1. monoclinic (P21/c) HfO2 with La on 6.25% of the cation sites and compensating vacancies on 1.56% of the O sites, clamped to the polar phase's (001) plane at 0% biaxial strain, in its own lowest orientation, one quasi-random Hf30La2O63 cell: r²SCAN+rVV10 average QTAIM atomic charge of La 2.13 e, average QTAIM atomic charge of Hf 2.72 e, average QTAIM atomic charge of O -1.36 e
2. tetragonal (P42/nmc) Hf0.5Zr0.5O2 with La on 12.5% of the cation sites and W on 6.25% of the cation sites, stress-free, one quasi-random Hf13Zr13La4W2O64 cell: r²SCAN+rVV10 (remark: the tetragonal cell is distorted, and is tetragonal only on average) average QTAIM atomic charge of La 2.17 e